Simulation summary

compound & space group & case & method & result \\
\hline
Bi3OTe3 & #176 & - & r2SCAN+rVV10 & density 7.51 g/cm³; energy above competing phases 133 meV/atom; cohesive energy 2.96 eV/atom; states at Fermi level 0.17 per eV per atom \\
Pd3Ru3Ta2 & #47 & - & DFT-PBEsol & formation energy -0.34 eV/atom \\
AsSc4Se3 & #139 & - & DFT-r2SCAN & London penetration depth without defects in r2SCAN, with any correction for spin-orbit coupling 50 nm; coherence length without defects 2865 nm; product of λ and the phonons' mean square energy in r2SCAN, with any correction for spin-orbit coupling 149 meV²; logarithmic mean energy of the phonons that couple in r2SCAN, with any correction for spin-orbit coupling 18.0 meV \\
In3O7Ta & #2 & - & DFT-HSE06 & theoretical least direct gap 3.23 eV; density 7.80 g/cm³; energy above competing phases 106 meV/atom \\
Co8FeZr3 & #160 & - & DFT-r2SCAN & volume 13.4 Å³/atom \\
Sr2Ga3Sn & P6/mmm & - & DFT-r2SCAN & formation energy -0.63 eV/atom \\
HgMoO4 & #15 & temperature: 300, mass of: Hg, mass: 45.0 & Boltzmann equation in r2SCAN, with Hg's mass set to 45 & mean lattice thermal conductivity at 300 K by the Boltzmann equation in r2SCAN, with one element's mass changed 3.70 W/(m K); lattice thermal conductivity in its best direction at 300 K by the Boltzmann equation in r2SCAN, with one element's mass changed 6.34 W/(m K); lattice thermal conductivity in its worst direction at 300 K by the Boltzmann equation in r2SCAN, with one element's mass changed 1.89 W/(m K); ratio of the best direction's lattice thermal conductivity to the worst's at 300 K by the Boltzmann equation in r2SCAN, with one element's mass changed 3.35; mean lattice thermal conductivity with one isotope of each element at 300 K by the Boltzmann equation in r2SCAN, with one element's mass changed 3.73 W/(m K); mean width of the phonons, as a share of their frequency, at 300 K by the Boltzmann equation in r2SCAN, with one element's mass changed 2.28 % \\
F6KRu & #166 & (01-12) facet & DFT-r2SCAN & surface energy 0.16 J/m2 \\
InSn4Te5 & R-3m & - & r2SCAN+rVV10 & shear modulus 24 GPa; Young's modulus 63 GPa \\
RhTaO4 & I41md & - & DFT-r2SCAN & density 8.58 g/cm³; energy above competing phases 12 meV/atom; cohesive energy 6.28 eV/atom \\
LaIr2Ge2 & P4/nmm & - & DFT-r2SCAN & net magnetic moment 0.00 μB/atom \\
F6OSr4 & #137 & - & DFT-r2SCAN & lattice thermal conductivity along a at 300 K by the Boltzmann equation in r2SCAN 5.30 W/(m K); lattice thermal conductivity along b at 300 K by the Boltzmann equation in r2SCAN 5.30 W/(m K); lattice thermal conductivity along c at 300 K by the Boltzmann equation in r2SCAN 4.93 W/(m K); free path beyond which half of the heat is carried at 300 K by the Boltzmann equation in r2SCAN 34.6 nm; mean lattice thermal conductivity with one isotope of each element at 300 K by the Boltzmann equation in r2SCAN 5.20 W/(m K); share of the heat-carrying phonons' scattering that is by four-phonon collisions at 300 K by the Boltzmann equation in r2SCAN 6.0 % \\
Bi2Ge2Y5 & #64 & - & r2SCAN+rVV10 & plasma frequency along a 1.27 eV; plasma frequency along b 1.93 eV; plasma frequency along c 1.98 eV; highest plasma frequency of any direction 1.98 eV \\
AsCl4Cs & #14 & - & DFT-r2SCAN & density 2.92 g/cm³; energy above competing phases 59 meV/atom; cohesive energy 2.76 eV/atom \\
Ga4HgP4Se & #160 & - & r2SCAN with the gap of HSE06, with independent particles & highest principal refractive index at 1550 nm 3.14 \\
NaCl-type MgSe & - & - & AMSET without the carriers' screening of phonons (r2SCAN's bands fitted to HSE06's, with spin-orbit coupling) & share of polar phonons in the pure crystal's scattering of holes at 600 K 94 %; ratio of the best axis's peak power factor with holes at 600 K by AMSET to the worst axis's at that doping 1.0; peak power factor with holes at 600 K by AMSET along the best axis 9.0 μW/(cm K²); conductivity with 10¹⁹ holes per cm³ at 600 K by AMSET 8 S/cm; mobility with 10¹⁹ holes per cm³ at 600 K by AMSET 5 cm²/(V s) \\